Computed values

LiNbO3-type ZnSnO3 (R3c) by HSE06 hybrid DFT → lattice thermal conductivity in its best direction at 300 K by the Boltzmann equation in HSE06 8.39 W/(m K)
SrPdPb (Pnma) by r2SCAN meta-GGA → density 8.52 g/cm³, energy above competing phases -21 meV/atom, cohesive energy 3.58 eV/atom, states at Fermi level 0.45 per eV per atom